crystal; space group; case; functional; remark; volume [Å³ per atom]
Ge2BiSbSe5; Cm; -0.5% uniaxial strain along [100]; r²SCAN; -; 27.5
In3AlSb4; R3m; -; HSE; -; 33.6
monoclinic Au-Ag-Co-In compound Au2AgCoIn2; C2, monoclinic; -; GGA-PBEsol; not the ground state; 17.8
cubic rubidium potassium mercury telluride (RbKHgTe); F-43m, cubic; -; PET-OMat-S (machine-learned potential); -; 39.5
orthorhombic La-Al-Ga compound La2AlGa; Amm2, orthorhombic; -; GGA-PBEsol; -; 27.2
trigonal TiMo3S4Te4; P3m1, trigonal; -; r2SCAN+D3(BJ); -; 21.8
orthorhombic Ni-Al compound Ni2Al; Cmc2_1, orthorhombic; under an applied pressure of 2.5 GPa; r2SCAN+rVV10; -; 11.4
wurtzite-derived Zn2PN3; -; under biaxial strain of -2% in the (010) plane; r²SCAN; -; 10.2
tetragonal Ti-Au-Zn compound TiAu2Zn; P4/mmm, tetragonal; -; r²SCAN; -; 16.2
BaMgPd2Cd2; P-3m1; -; r²SCAN; -; 24.2
MgGeBi2; I-42d; -; HSE; -; 34.2
antiperovskite Mg3NBi; -; -; GAM; -; 18.1
trigonal cobalt lead germanide (Co2PbGe2); P-3m1, trigonal; -; HSE; -; 15.9
monoclinic tin silicide (SnSi3); P2/m, monoclinic; -; GFN1-xTB (tight binding); -; 24.1
monoclinic BaCN2; C2/m, monoclinic; -; PET-OMAD-S (machine-learned potential); -; 20.1
orthorhombic MgGeAsP; I2_12_12_1, orthorhombic; -; GGA-PBEsol; -; 23.2
hexagonal Ca-Zn-Pb compound CaZnPb; P6_3mc, hexagonal; under an applied pressure of 0.5 GPa; SevenNet-l3i5 (machine-learned potential); -; 25.5
rhombohedral gold iridium sulfide (AuIrS2); R-3m, rhombohedral; uniaxial strain ε = +2% along [0001]; r2SCAN-L; -; 19.7
rhombohedral Fe-Ni-Ga compound Fe2Ni2Ga; R-3m, rhombohedral; -; r²SCAN; -; 11.6
monoclinic zirconium selenide (ZrSe2); P2_1/m, monoclinic; -; MACE-MPA-0 (machine-learned potential); -; 24.0
tetragonal Mg-Sc-Ga compound MgSc2Ga; P4/mmm, tetragonal; -; LDA; -; 19.1
orthorhombic hafnium titanium carbide (HfTi2C); Cmmm, orthorhombic; -; LDA; -; 14.7
monoclinic hafnium zirconium nickel sulfide (HfZrNiS4); Cm, monoclinic; -; MACE-MPA-0+D3(BJ) (machine-learned potential); -; 18.5
monoclinic barium tin oxide (Ba2Sn3O8); C2/m, monoclinic; under biaxial strain of -0.75% in the (001) plane; HISS; -; 15.8